We ran RPBE-D3//r2SCAN+rVV10 on OH on an isolated monolayer of MoSe2 (coverage 0.66 per nm², reacted: split into O (on Mo) and SeH (with Se from the surface, unbound), 1 O-H bond opened) (remark: not checked against measurements; other products may be lower) and found that its ΔE_ads, reactive, from the gas phase (exothermic < 0) is -0.80 eV. When SiMe3(NMe2) adsorbed on GaAs(110), with one OH on each top Ga and one H on each top As (coverage 0.74 per nm², reacted: SiC5H16N (with H from the surface, unbound)) is calculated with RPBE-D3//r2SCAN+rVV10 (remark: not checked against measurements; the surface is metastable, as it has a lower form; other products may be lower), the ΔE_ads, reactive, from the gas phase (exothermic < 0) is -1.46 eV. When ZrCl4 on wurtzite ZnO(0001) fluorinated with 5.6 nm⁻² bridging F (coverage 0.92 per nm², reacted: split into ZrFCl3 (with F from the surface, on F and Zn) and Cl (on Zn), 1 Zr-Cl bond opened) is calculated with RPBE-D3//r2SCAN+rVV10 (remark: not checked against measurements; the slab has an unscreened polarization field; other products may be lower), the ΔE_ads, reactive, from the gas phase (exothermic < 0) is -2.48 eV. When ClF3-adsorbed hydroxylated bixbyite Y2O3 (111) surface, 3.1 bridging OH groups/nm² (coverage 0.52 per nm², reacted: split into F2Cl (on O and Y) and F (on Y), 1 Cl-F bond opened) is calculated with rev-vdW-DF2//r2SCAN+rVV10 (remark: not checked against measurements; other products may be lower), the ΔE_ads, reactive, from the gas phase (exothermic < 0) is -4.35 eV. When MoO2Cl2/GaN(0001), H on 3/4 of the outermost Ga atoms (coverage 0.95 per nm², reacted: MoO2HCl2 (with H from the surface, on Ga and H)) is calculated with HSE06-D3//r2SCAN+rVV10 (remark: not checked against measurements; the slab has an unscreened polarization field; other products may be lower), the ΔE_ads, reactive, from the gas phase (exothermic < 0) is -2.72 eV. We ran HSE06-D3//r2SCAN+rVV10 on HBr adsorbed on clean zinc-blende ZnS(110) (coverage 0.82 per nm², reacted: split into Br (on Zn) and H (on S), 1 Br-H bond opened) (remark: the same calculation in r2SCAN+rVV10 missed its lab check; other products may be lower) and found that its ΔE_ads, reactive, from the gas phase (exothermic < 0) is -0.72 eV. We ran r2SCAN+rVV10 on α-cristobalite SiO2(101) with 4.9 NH2 per nm² and adsorbed OH (coverage 0.61 per nm², reacted: its O on 1 Si, H2N came loose from the slab, and in the surface 1 Si-N bond opened) (remark: not checked against measurements; the surface is metastable, as it has a lower form; other products may be lower) and found that its ΔE_ads, reactive, from the gas phase (exothermic < 0) is -1.33 eV. When Ta(NtBu)(NEt2)3 adsorbed on Si(100)-(2×1), with one F on each dimer atom (coverage 0.42 per nm², reacted: TaC16H39N4F (with F from the surface, on Si)) is calculated with RPBE-D3//r2SCAN+rVV10 (remark: not checked against measurements; other products may be lower), the ΔE_ads, reactive, from the gas phase (exothermic < 0) is -0.91 eV.